Calculated properties

formula & case & theory & remark & core-level Zn 2p binding-energy shift (relative to its element's mean in the defect-free film) [eV] \\
\hline
amorphous InGaZnO4 of low density (5.53 g/cm³) & Zn atom (with a share of the trapped electrons; neighbours O at 1.88, 2.14 and 2.14 Å; nearest metal In at 2.60 Å; 3.89 Å from the defect) at an O vacancy holding one H (charge -1; as H on metal; the missing O was bonded to 1 In and 2 Ga; nearest metals Ga at 1.6 Å, In at 2.3 Å, Ga at 2.6 Å, Zn at 3.5 Å and Ga at 3.5 Å) & r2SCAN ΔSCF & not checked against measurements; a learned potential made the glass; metals trap two of the electrons, and in HSE06 such forms are almost never as stable as charge +1; includes a lasting rearrangement of the glass; without the cell's charged background, about 0.2 eV higher per unit of positive charge & 0.01 \\